PET-OMAD-S (machine-learned potential) predicts that monoclinic Hf$_3$N$_6$Ti$_2$Zr in Pm, #6 (-0.75% (001) biaxial strain) has an E$_{strained}$ − E$_{unstrained}$ of 1.554 meV/atom and a mean in-plane stress σ$_∥$ (positive = tensile) of -3.094 GPa. MACE-MPA-0+D3(BJ) (machine-learned potential) predicts that cubic IrSb$_3$ in Im-3, #204 (uniaxial [111] strain of +1.6%, laterally clamped) has an E$_{strained}$ − E$_{unstrained}$ of 4.037 meV/atom and a uniaxial normal stress (compression negative) of 3.161 GPa. revPBE+D3(BJ) predicts that AgAlSSe in R3m (+3% biaxial strain in the (0001) plane, other dimensions held) has an E$_{strained}$ − E$_{unstrained}$ of 14.34 meV/atom and a mean in-plane stress σ$_∥$ (positive = tensile) of 3.224 GPa. PET-OMat-S (machine-learned potential) gives orthorhombic Co$_9$Fe in Amm2, #38 (uniaxial [010] strain of -3%, laterally clamped) an E$_{strained}$ − E$_{unstrained}$ of 8.497 meV/atom and a uniaxial normal stress (compression negative) of -8.155 GPa. Tersoff (force field) gives orthorhombic Ge$_2$Si in Pmn2$_1$, #31 (uniaxial [001] strain of -4.5%, laterally clamped) an E$_{strained}$ − E$_{unstrained}$ of 20.12 meV/atom and a uniaxial normal stress (compression negative) of -6.713 GPa. PET-OMat-S (machine-learned potential) predicts that orthorhombic ordered TiGa$_{0.5}$Al$_{0.5}$ in Cmmm, #65 (+1.5% (100) biaxial strain) has an E$_{strained}$ − E$_{unstrained}$ of 4.296 meV/atom and a mean in-plane stress σ$_∥$ (positive = tensile) of 2.860 GPa. GGA-PBEsol gives tetragonal AlCu$_2$GaTe$_4$ in I-4, #82 (-0.5% (001) biaxial strain) an E$_{strained}$ − E$_{unstrained}$ of 0.333 meV/atom and a mean in-plane stress σ$_∥$ (positive = tensile) of -0.377 GPa. LDA predicts that InP (+2% equibiaxial strain in (001), other strain components zero) has an E$_{strained}$ − E$_{unstrained}$ of 9.283 meV/atom and a mean in-plane stress σ$_∥$ (positive = tensile) of 2.818 GPa. PET-OMat-S (machine-learned potential) gives a nanosheet of AsBrCd$_2$ (in-plane uniaxial ε = +1.6%, ⊥ shortest lattice translation) an E$_{strained}$ − E$_{unstrained}$ of 0.951 meV/atom and a 2D uniaxial stress σ (positive in tension) of 0.437 N/m. RPBE predicts that orthorhombic Ga$_2$In$_2$SeTe$_3$ in Fmm2, #42 (-1.5% (100) biaxial strain) has an E$_{strained}$ − E$_{unstrained}$ of 1.772 meV/atom and a mean in-plane stress σ$_∥$ (positive = tensile) of -0.579 GPa. GGA-PBE gives monoclinic ordered In$_{0.5}$Ga$_{1.5}$O$_3$ in Cm, #8 (-3% uniaxial deformation along [001]) an E$_{strained}$ − E$_{unstrained}$ of 3.888 meV/atom and a uniaxial normal stress (compression negative) of -3.512 GPa. Tersoff (force field) gives tetragonal ordered Ge$_{0.1}$Si$_{0.9}$ in I-4, #82 (-2.4% (001) biaxial strain) an E$_{strained}$ − E$_{unstrained}$ of 10.58 meV/atom and a mean in-plane stress σ$_∥$ (positive = tensile) of -3.528 GPa. PET-MAD-S 1.6 (machine-learned potential) gives rhombohedral MgS$_4$SeZn$_4$ in R3m, #160 (+2.4% equibiaxial strain in (0001), other strain components zero) an E$_{strained}$ − E$_{unstrained}$ of 11.34 meV/atom and a mean in-plane stress σ$_∥$ (positive = tensile) of 3.497 GPa. PET-OMat-S (machine-learned potential) predicts that orthorhombic Al$_{12}$Mo$_2$NbTa in Pmmm, #47 (+3% (001) biaxial strain) has an E$_{strained}$ − E$_{unstrained}$ of 22.34 meV/atom and a mean in-plane stress σ$_∥$ (positive = tensile) of 7.364 GPa. EAM (force field) predicts that tetragonal CoCuNi in I4mm, #107 (+0.5% uniaxial deformation along [110]) has an E$_{strained}$ − E$_{unstrained}$ of 0.095 meV/atom and a uniaxial normal stress (compression negative) of 0.543 GPa. SevenNet-l3i5 (machine-learned potential) predicts that tetragonal CoTa$_2$ in I4/mcm, #140 (+1% (001) biaxial strain) has an E$_{strained}$ − E$_{unstrained}$ of 2.652 meV/atom and a mean in-plane stress σ$_∥$ (positive = tensile) of 2.713 GPa. PBE+D3(BJ) predicts that trigonal PtS$_4$Sn in P3m1, #156 (+1.6% (0001) biaxial strain) has an E$_{strained}$ − E$_{unstrained}$ of 5.808 meV/atom and a mean in-plane stress σ$_∥$ (positive = tensile) of 2.789 GPa. PET-MAD-S 1.6 (machine-learned potential) predicts that monoclinic CHf$_3$N$_5$Zr$_3$ in Cm, #8 (+3% uniaxial deformation along [100]) has an E$_{strained}$ − E$_{unstrained}$ of 12.89 meV/atom and a uniaxial normal stress (compression negative) of 11.42 GPa. PET-OMAD-S (machine-learned potential) predicts that SnSi7C8 in P3m1 (+0.8% biaxial strain in the (0001) plane) has an E$_{strained}$ − E$_{unstrained}$ of 2.256 meV/atom and a mean in-plane stress σ$_∥$ (positive = tensile) of 4.047 GPa. Stillinger-Weber (force field) predicts that CdZnSSe in Pmm2 (+2% biaxial strain in the (010) plane, other dimensions held) has an E$_{strained}$ − E$_{unstrained}$ of 9.552 meV/atom and a mean in-plane stress σ$_∥$ (positive = tensile) of 3.129 GPa. Buckingham (force field) predicts that anatase (O$_2$Ti) (+3% (001) biaxial strain) has an E$_{strained}$ − E$_{unstrained}$ of 25.26 meV/atom and a mean in-plane stress σ$_∥$ (positive = tensile) of 11.35 GPa. r²SCAN predicts that V10Sn3Si3 in P-62m (-3.6% biaxial strain in the (10-10) plane, other dimensions held) (remark: doubtful) has an E$_{strained}$ − E$_{unstrained}$ of 49.69 meV/atom. GGA-PBEsol predicts that InGa3PAs3 in Pm (-2.25% uniaxial strain along [010], other dimensions held) has an E$_{strained}$ − E$_{unstrained}$ of 5.037 meV/atom and a uniaxial normal stress (compression negative) of -3.011 GPa. PBE+D3(BJ) gives orthorhombic ordered Sn$_{0.5}$Si$_{0.5}$O$_2$ in Cmmm, #65 (-3% equibiaxial strain in (001), other strain components zero) an E$_{strained}$ − E$_{unstrained}$ of 30.38 meV/atom and a mean in-plane stress σ$_∥$ (positive = tensile) of -17.24 GPa.